DFT results

As measured, unstrained ZnS (phase not stated) has a hole mass of 0.58 m_e (300 K, zincblende and wurtzite not distinguished). When 4H-zinc sulfide (ε_biax = +1.6% in the (10-10) plane, all other strains zero) is calculated with DFT (LDA), the harmonic average of the effective mass of holes over crystal directions is 0.413 m_e, the E_strain is 5.695 meV/atom and the average in-plane stress (tensile positive) is 2.923 GPa.
We ran DFT (PBEsol) on SnSi2O6 [C222] (remark: doubtful) and found that its harmonic average of the effective mass of holes over crystal directions is 2.032 m_e.
We ran DFT (PBEsol) on ScInN2 [R-3m] (-0.8% uniaxial strain along [0001]) (remark: doubtful) and found that its harmonic average of the effective mass of holes over crystal directions is 0.400 m_e.
When ordered Na1.5Li1.5As [P3m1] is calculated with DFT (PBE), the harmonic average of the effective mass of holes over crystal directions is 0.294 m_e, the polycrystalline shear modulus in the Voigt-Reuss-Hill approximation is 8.03 GPa, the VRH-averaged elastic modulus E is 21.90 GPa, the c11 is 41.22 GPa and the c12 is 32.67 GPa.
We ran DFT (LDA) on hexagonal InGaO3 [P63/mmc] ([0001] axis strained uniaxially by +3%) and found that its harmonic average of the effective mass of holes over crystal directions is 1.731 m_e.
When BaSrTi2O6 [Fm-3m] (-4.5% uniaxial strain along [111], other dimensions held) is calculated with DFT (PBEsol), the harmonic average of the effective mass of holes over crystal directions is 1.112 m_e, the E_strain is 29.77 meV/atom and the uniaxial stress (tension positive) is -17.52 GPa.
We ran PBEsol+D3(BJ) on ZnInAlO4 [Imma] (ε = -4.5% along [010], all other strain components zero) (remark: doubtful) and found that its harmonic average of the effective mass of holes over crystal directions is 1.737 m_e.
When Sr2CaTi2O7 [I4mm] ((100) biaxial strain, ε = +2.25%) is calculated with DFT (PBE), the harmonic average of the effective mass of holes over crystal directions is 1.473 m_e, the E_strain is 10.91 meV/atom and the average in-plane stress (tensile positive) is 5.997 GPa.
When a 2D sheet of LaScGeI2 (lattice fixed to that of LaYGeI2) is calculated with DFT (PBE), the harmonic average of the effective mass of holes over crystal directions is 0.443 m_e.
We ran DFT (PBEsol) on Cd3Zn2S3Se2 [Cm] (sheared by +1.12% between the [001] and [010] axes) and found that its harmonic average of the effective mass of holes over crystal directions is 0.255 m_e, its E_strain is 0.147 meV/atom and its shearing stress is 0.202 GPa.
When Pb3Nb2SnO9 [Cm] is calculated with DFT (PBEsol), the harmonic average of the effective mass of holes over crystal directions is 1.854 m_e.
When Cd2Zn2S3Se [R3m] (-1.5% uniaxial strain along [0001]) is calculated with DFT (PBEsol), the harmonic average of the effective mass of holes over crystal directions is 0.321 m_e, the E_strain is 1.582 meV/atom and the uniaxial stress (tension positive) is -1.381 GPa.
When Cu4In3AlO8 [C2/m] (+0.75% biaxial strain in the (001) plane) is calculated with DFT (PBEsol) (remark: doubtful), the harmonic average of the effective mass of holes over crystal directions is 3.334 m_e.
When BaPSe3 [P21/c] ([001] axis strained uniaxially by +1.6%) is calculated with DFT (PBE), the harmonic average of the effective mass of holes over crystal directions is 1.141 m_e, the E_strain is 0.746 meV/atom and the uniaxial stress (tension positive) is 0.503 GPa.
When a 2D sheet of ordered InTe0.5Se0.5 (+1% equibiaxial in-plane strain) is calculated with DFT (PBEsol), the harmonic average of the effective mass of holes over crystal directions is 0.768 m_e, the E_strain is 1.097 meV/atom and the average in-plane stress (tensile positive) is 0.315 N/m.
When Pb2HfSnO6 [P4/mmm] (at 5 GPa) is calculated with revTPSS (remark: doubtful), the harmonic average of the effective mass of holes over crystal directions is 0.476 m_e.
When ScIn2AlO6 [R3] is calculated with DFT (PBEsol) (remark: doubtful), the harmonic average of the effective mass of holes over crystal directions is 2.536 m_e.
When AlB2P2As [I-4m2] is calculated with DFT (PBE), the harmonic average of the effective mass of holes over crystal directions is 0.288 m_e, the polycrystalline shear modulus in the Voigt-Reuss-Hill approximation is 89.83 GPa, the VRH-averaged elastic modulus E is 213.9 GPa, the c11 is 243.8 GPa and the c12 is 25.44 GPa.
We ran PBE+D3(BJ) on Ga5Al3Se6S2 [P3m1] ((0001) biaxial strain, ε = -1%) and found that its harmonic average of the effective mass of holes over crystal directions is 0.399 m_e, its E_strain is 2.016 meV/atom and its average in-plane stress (tensile positive) is -1.217 GPa.
We ran DFT (PBE) on ordered Sn0.0625Si0.4375Ge0.5 [Cm] ((100) biaxial strain, ε = +1.2%) (remark: doubtful: the gap is so narrow that the bands may be inverted) and found that its harmonic average of the effective mass of holes over crystal directions is 0.095 m_e.
When dicesium trisulfide [Cmc21] is calculated with DFT (PBEsol), the harmonic average of the effective mass of holes over crystal directions is 3.022 m_e.
When cubic calcium hafnate is calculated with DFT (r2SCAN) (remark: doubtful), the harmonic average of the effective mass of holes over crystal directions is 1.276 m_e.
When Ba2SrZr3O9 [P4/mmm] is calculated with DFT (PBE) (remark: doubtful), the harmonic average of the effective mass of holes over crystal directions is 1.339 m_e.
When Ge3SnO8 [P2/m] is calculated with DFT (PBEsol), the harmonic average of the effective mass of holes over crystal directions is 1.337 m_e.